According to r²SCAN+rVV10, HfCl4 adsorbed on a full inhibitor layer of butanoic acid (bound by nPrCOOH + OH* → C4H7O2* + H2O; 3.4 per nm²), less one molecule per cell, on amorphous SiO2 surface with an OH density of 4.1 nm⁻² (1.45 nm² surface unit cell) (remark: not checked against measurements; one patch of a glass that a learned potential made; the slab has a lower form) has a molecular ΔE_ads (negative for binding) of -1.84 eV.